DFT results

[DFT (PBE)] Ba4SO3 (space group Pm-3m) (remark: doubtful: it includes the strain energy of another functional's geometry): energy relative to the composition-weighted average of BaO and BaS in their Fm-3m forms = 178.0 meV atom⁻¹